First-principles data

crystal & case & functional & remark & ¹⁷O QCC (C_Q) [MHz] \\
\hline
InGaZnO$_{4}$ with an amorphous structure & O atom (bonded to 2 Ga and 1 Zn; 3.51 Å from the defect) at an O vacancy holding two H (charge +2; as one H on metal and a hydroxyl; the missing O was bonded to 2 Ga and 1 Zn; nearest metals Ga at 1.8 Å, Ga at 1.9 Å, Zn at 2.5 Å, Zn at 3.9 Å and Ga at 3.9 Å) & LAK on r2SCAN geometries & such values missed their lab check; a learned potential made the glass & 4.58 \\